Computed values

| Formula | Theory | Remark | Result |
|---|---|---|---|
| surface reaction SiCl$_{4}$* → SiCl$_{3}$* + Cl* on the Si-terminated MnP-type RhSi(011) surface (axes b < a < c) | harmonic transition-state theory on RPBE//rev-vdW-DF2 | the reactant is unbound in this method, so this means little | log10 of the forward rate constant in s⁻¹ (200 °C) 0.3; log10 of the forward rate constant in s⁻¹ (300 °C) 2.5; log10 of the forward rate constant in s⁻¹ (400 °C) 4.0 |
| the reaction H2* → 2 H* on Si-terminated IrSi(011) (axes b < a < c) | harmonic transition-state theory on rev-vdW-DF2 | this method missed its lab check on barriers; the saddle is mainly another motion than the bond's breaking | log10 of the forward rate constant in s⁻¹ (200 °C) 6.4; log10 of the forward rate constant in s⁻¹ (300 °C) 7.2; log10 of the forward rate constant in s⁻¹ (400 °C) 7.7; log10 of the backward rate constant in s⁻¹ (300 °C, per site at unit coverages) 4.3; log10 of the reaction probability per collision from the gas (300 °C) -4.5 |